DFT results

phonons at Γ and the response to a field (r2SCAN) run on WTiK2N4 [#82], temperature: 300, bands: hse06, carriers: holes, doping: 19 finished: low-frequency dielectric constant used as input to AMSET = 14.7, effective polar-optical-phonon (POP) energy = 54 meV
HSE06+D3 run on CdSrSbBr [#164] finished: calculated E_g = 1.28 eV
PBE run on AlMg2 [#189], wavelength: 532, thickness: 10 finished: smallest principal plasma frequency ħω_p = 7.01 eV, power reflection coefficient at 532 nm = 88 %, plasmonic figure of merit −ε′/ε″ at 532 nm = 2.61, perceptual lightness L* = 95, CIELAB red–green component = 0.00, b* component in CIE L*a*b* color space = -1
r2SCAN run on Nb2BaK2O7 [#139] finished: electronic part of the relative permittivity (ε_el) = 4.28, lowest optical phonon frequency at Γ = -72 1/cm, highest optical phonon frequency for q → 0 including the nonanalytic term = 830 1/cm